Ir₂Co₃Ag in P3m1, (11-20) surface plane, 4.0 Å thin film | GGA-PBEsol | work function Φ 4.65 eV
ordered In₀.₈₇₅Ga₀.₁₂₅As in P2, Ge-on-As substitution (Ge_As) (site 4 of 4), 1/16 substitution | GGA-PBEsol | energy of substitution 1.05 eV
Fe₂S₃N in Pm | MACE-MPA-0 (machine-learned potential) | bulk modulus B 165 GPa
YLuO₃ in R-3, Ti-on-Y substitution (Ti_Y), 1/6 substitution | GGA-PBEsol | calculated widest gap in the density of states around EF 3.535 eV | calculated energy gap between occupied and unoccupied states 0.097 eV